First-principles data

When the vacancy–Sb complex (V(Si)–Sb(Si)) in c-silicon (charge -2, spin 1/2, about D3d symmetry, nucleus: Si with 4 Si at 2.36 to 2.38 Å, 3.95 Å from the atom with the most spin, mean of 6 alike) is calculated with DD-PBE0 on HSE06 geometries (remark: probably depends on the cell's size; sensitive to the k-mesh), the Voronoi atomic spin population ρ is 0.010 electrons.